compound, space group, theory, result
Pr4Si3S12, R3c, r2SCAN, mean on site force constant (Pr) 114 N/m; mean on site force constant (Si) 304 N/m; mean on site force constant (S) 143 N/m
MgCdGe2As4, I-4, r²SCAN+rVV10, mean on site force constant (Mg) 98 N/m; mean on site force constant (Cd) 92 N/m; mean on site force constant (Ge) 184 N/m; mean on site force constant (As) 157 N/m
NiNaAsO₄, R-3, r²SCAN+U, mean on site force constant (Na) 37 N/m; mean on site force constant (Ni) 215 N/m; mean on site force constant (As) 777 N/m; mean on site force constant (O) 259 N/m
NH4B3O5, C2/c, r2SCAN, mean on site force constant (N) 1024 N/m; mean on site force constant (H) 256 N/m; mean on site force constant (B) 568 N/m; mean on site force constant (O) 439 N/m